Computed values

Crystal & Space group & System & Functional & Remark & Result & experimental value \\
\hline
monoclinic ZrO2(-111), hydroxylated (4.5 bridging OH per nm²) & - & reaction C5H7O2* + H2 → Hacac + H* at a full inhibitor layer of acetylacetone (enol) (bound by Hacac + OH* → C5H7O2* + H2O; 3.0 per nm²), 1.33 nm² periodic slab model & optB88-vdW//r2SCAN+rVV10 & r2SCAN+rVV10 missed its lab check on layers' densities and losses & activation energy Ea referenced to the adsorbed state 2.29 eV; transition-state level, with the zero of energy at the separated reactants 2.20 eV; E(adsorbed products) − E(separated reactants) 1.96 eV; reaction energy from the separated reactants to the separated products 2.85 eV; desorption energy of the gaseous by-product 0.88 eV & - \\
self-diffusion within the plane of the (10-12)[1-210] symmetric tilt grain boundary of Ru (hcp) & - & - & RPBE & the same calculation in r2SCAN missed its lab check & activation energy for diffusion along [1-210] (including any defect formation energy) 3.40 eV; activation energy for diffusion along [10-1-1] (including any defect formation energy) 3.86 eV & - \\
gas-phase dissociative ionization e⁻ + butyrolactone → C4H5O2⁺ (SMILES O=C1[CH]CCO1) (rearranged) + H + 2 e⁻ & - & parent molecule: γ-butyrolactone & ωB97M-V//ωB97X-D3(BJ) & - & thermochemical threshold Eth(0 K) 12.39 eV & - \\
AlN & - & Ni at an interstitial site (Ni_i), neutral charge state & PBEsol & - & Ni self-force constant along the softest principal axis 11.1 eV/Å²; middle eigenvalue of the on-site force-constant matrix of Ni 15.8 eV/Å²; maximum principal value of the onsite force-constant tensor Φii of the nickel atom 15.8 eV/Å² & - \\
amorphous Ga2O3 & - & Ga atom (bonded to 4 O at 1.84 to 1.89 Å), quenched sample no. 4, free of defects & r2SCAN & such values missed their lab check; a learned potential made the glass & ⁷¹Ga NMR quadrupolar coupling parameter C_Q -8.6 MHz; EFG asymmetry parameter η 0.26 & - \\
amorphous SiO2 capacitor with TiN(001) electrodes and 1.7 excess O atoms per nm² & - & O atom (bonded to 2 Si at 1.64 to 1.67 Å with an angle of 94°; 4.2 Å into the amorphous SiO2 from the electrode's outer plane) in a stack & LAK ΔSCF on r2SCAN geometries & atoms' shifts narrowly missed their lab check; one small model of the interface; the shift's zero is unsure by a few tenths of an eV & O 1s core-level shift with respect to the mean binding energy in a-SiO2 3–5.5 Å from the metal -0.21 eV & - \\
HfZrO4 & Pc, monoclinic & Hf vacancy defect (VHf), polar orthorhombic phase, Hf and Zr in alternate (001) planes, charge -1, spin 1/2, about C1 symmetry, nucleus: Zr with 7 O at 2.02 to 2.42 Å, 2.42 Å from the atom with the most spin & PBEsol on HSE06 geometries & the state is in doubt & ⁹¹Zr nuclear quadrupole coupling constant (NQCC) -50.4 MHz; spin-up minus spin-down electron count in the atom's Voronoi cell 0.002 electrons & - \\
Mg substituting for one Co atom at a depth of 0.1 Å in Co/Si-terminated CoSi(100) & - & Mg displaced from the lattice site after relaxation & RPBE on rescaled rev-vdW-DF2 geometries & the same calculation in rev-vdW-DF2 missed its lab check on pure metals & segregation energy relative to the equivalent site 4.3 Å below the surface (negative if this site is favored) -1.85 eV & - \\
2H-WS2 & P63/mmc, hexagonal & Cr incorporated on the W sublattice (CrW) & DD-RSH-CAM & - & closest chromium–sulfur distance, charge state 0 2.35 Å; Cr off-site displacement, q = 0 0.01 Å; closest chromium–sulfur distance, charge state -1 2.35 Å; Cr off-site displacement, q = -1 0.10 Å; closest chromium–sulfur distance, charge state -2 2.35 Å; Cr off-site displacement, q = -2 0.10 Å & - \\
α-Al2O3 & - & Si–vacancy complex (SiAl–VAl), Q = 0, S = 1, ~C1 & DD-PBE0 on HSE06 geometries & - & total spin population on the Al atoms -0.03 electrons; total spin population on the O atoms 2.03 electrons; total spin population on the Si atoms 0.00 electrons & - \\
gas-phase reaction SnMe3(NHEt) → SnMe3 + NHEt & - & - & r2SCAN-D4//PBE0-D3(BJ) & not checked against measurements & bond dissociation energy at 298 K (as an enthalpy) 264.3 kJ mol⁻¹ & - \\
an N vacancy near the interface of Si3N4 on Si(001) & - & 3.2 Å into the amorphous Si3N4 from interface 1, at a site bonded to 3 Si & HSE06 & one site in one model; shallow levels aren't counted; the defect moves or rebonds away from this site & stable defect charge at EF − EV = 0, with EV that of Si 1 e; equilibrium defect charge for the Fermi level at EC of Si -1 e & - \\
Ta(CH3NCH2)* dissociation to Ta* + CH3NCH2* over Al-terminated Al3Ta(110) & - & - & harmonic transition-state theory on rev-vdW-DF2 & this method missed its lab check on barriers & log10(kf/s⁻¹) at 200 °C -3.2; log10(kf/s⁻¹) at 300 °C -0.2; log10(kf/s⁻¹) at 400 °C 1.9; log10 of the reverse rate constant in s⁻¹ at 300 °C, per site at unit coverages 9.6 & - \\
a-HfO2/a-SiO2 between TiN(001) electrodes with 1.7 extra O atoms per nm² & - & added O atom (bonded to 4 Ti at 1.89 to 1.91 Å; 3.2 Å into the electrode from the electrode's outer plane against the amorphous HfO2) at interstitial O (3.2 Å into the electrode from the electrode's outer plane against the amorphous HfO2) in a stack & r2SCAN ΔSCF & atoms' shifts narrowly missed their lab check; one small model of the interface; the shift's zero is unsure by a few tenths of an eV; includes this model's interface dipole & O 1s XPS chemical shift from the mean binding energy 3–5.5 Å from the metal electrode in defect-free amorphous HfO2 -0.81 eV & - \\
amorphous InGaZnO_x (In/Ga/Zn molar ratio 4/1/1) & - & O atom (bonded to 3 In; to 4 In without the defect; 3.67 Å from the defect) at an O vacancy (charge 0; the missing O was bonded to 4 In; nearest metals In at 1.7 Å, In at 1.9 Å, In at 2.4 Å, In at 2.7 Å and In at 3.5 Å) & LAK on r2SCAN geometries & such values missed their lab check; a learned potential made the glass & ¹⁷O quadrupolar coupling constant C_Q 2.17 MHz & - \\
the gas-phase addition WOF4 + CH3OH → W(CH3O)(OH)F4 & - & - & ωB97X-D3(BJ) & - & Hirshfeld atomic charge on tungsten in reactant 1 1.01 e; length of the reacting H–O bond in the second reactant 0.96 Å; Mayer bond order (MBO) of the reactive H–O bond in the second reactant 0.98 & - \\
RuSi & Pm-3m & - & PBEsol on rescaled r2SCAN geometries & - & enthalpy of formation -0.7 eV atom⁻¹ & RuSi (phase not stated): formation enthalpy -67 kJ/mol (298 K) \\
K6ZnBi5 & Pmmn, orthorhombic & after r2SCAN structural relaxation, unit cell with a < c < b & HSE06 & without dispersion, so weakly bound layers or chains may lie too far apart; its Fermi surface is small, so slight doping could change this greatly & ballistic-limit conductance per cross-sectional area, current crossing the (001) plane 0.00393 ×10¹⁵ S/m²; ballistic-limit conductance per cross-sectional area, current crossing the (100) plane 0.0892 ×10¹⁵ S/m²; ballistic-limit conductance per cross-sectional area, current crossing the (010) plane 0.00627 ×10¹⁵ S/m²; ballistic-limit conductance per cross-sectional area, current crossing the (110) plane 0.0839 ×10¹⁵ S/m²; ballistic-limit conductance per cross-sectional area, current crossing the (101) plane 0.0805 ×10¹⁵ S/m²; ballistic-limit conductance per cross-sectional area, current crossing the (011) plane 0.00541 ×10¹⁵ S/m² & - \\
HF-induced splitting of Si(OSiH3)2(OCH3)-OSiH3 (SiO2 model cluster) at its Si–O bond with H3O⁺ as co-reactant under aqueous conditions & - & 1 M pre-complexed etchant, +3 explicit H2O, associative route & ωB97M-V/SMD//B3LYP-D4 & this method missed its lab check & electronic energy of the entrance-channel complex relative to the separated-reactant asymptote -40.0 kJ mol⁻¹; Eel(TS1) − Eel(separated reactants) for Si–F bond formation with 3 H transfers -8.6 kJ mol⁻¹; Eel(INT1, adduct) − Eel(separated reactants) -58.6 kJ mol⁻¹; TS2 electronic energy (2 × H transfer, vs. free reactants) -25.9 kJ mol⁻¹; Eel(INT2, adduct) − Eel(separated reactants) -40.1 kJ mol⁻¹; ΔE(TS3, Si–O cleavage) relative to isolated reactants -39.4 kJ mol⁻¹ & - \\
the reaction Al(C2H5)3I* → Al(C2H5)2I* + C2H5* on Al-terminated θ-CuAl2(001) & - & - & harmonic transition-state theory on r2SCAN+rVV10//rev-vdW-DF2 & the same calculation in rev-vdW-DF2 missed its lab check on barriers; the saddle is mainly another motion than the bond's breaking & log10(kf/s⁻¹) at 200 °C 7.2; log10(kf/s⁻¹) at 300 °C 8.1; log10(kf/s⁻¹) at 400 °C 8.7; log10 of the reverse rate constant in s⁻¹ at 300 °C, per site at unit coverages 3.4 & - \\
Si(100)-(2×1) with one OH and one H on each dimer (OH all on the same side of the row) and adsorbed TaCl5 & - & coverage 0.85 × 10¹⁴ cm⁻², molecular state & r2SCAN+rVV10 & - & shortest Ta-O bond length between adsorbate and surface 2.16 Å; shortest O-H···Cl hydrogen bond length, from surface H to acceptor Cl 2.37 Å; largest change in d(Ta–Cl) from the free to the adsorbed molecule 0.081 Å & - \\
dissociation step *CCHCHCHCCHCHC → *CHCHCHC + *CCHCHC on the (111) facet of Rh & - & - & harmonic transition-state theory on r2SCAN+rVV10//rev-vdW-DF2 & the same calculation in rev-vdW-DF2 missed its lab check on barriers; the slab's lower magnetic state isn't used & log10(kf/s⁻¹) at 200 °C -1.3; log10(kf/s⁻¹) at 300 °C 1.4; log10(kf/s⁻¹) at 400 °C 3.2; log10 of the reverse rate constant in s⁻¹ at 300 °C, per site at unit coverages 1.9 & - \\
ZnSe & - & - & PBEsol (partly with r2SCAN force constants) & - & upper frequency limit of the phonon spectrum 7.36 THz; orientation-averaged slow shear wave velocity 2.18 km s⁻¹; angle-averaged fast transverse acoustic (FTA) wave speed 2.63 km s⁻¹; directionally averaged longitudinal sound velocity 4.47 km s⁻¹ & - \\
an isolated pair of neutral Ni and Sb atoms & - & lowest electronic state found, classical scattering by the repulsive part of the potential, by centre-of-mass energy & scalar-relativistic CCSD(T) & not checked against measurements & transport cross-section σtr at E = 100 eV 4.33 Å²; transport cross-section σtr at E = 300 eV 2.80 Å² & - \\